Formula; Symmetry; System; Theory; Hole mass mh at the G_0W_0 level (min. over directions) [m_e]; Hole mass mh at the G_0W_0 level (max. over directions) [m_e]; Assured valence-band density of states effective mass in the G0W0 approximation [m_e]; G0W0 Fermi surface complexity factor for holes; Assured hole complexity factor (G0W0)
AlIn2P3; Imm2; start: r²SCAN, carriers: holes; G0W0 from r2SCAN; 0.23; 1.66; 0.62; 1.6; 1.6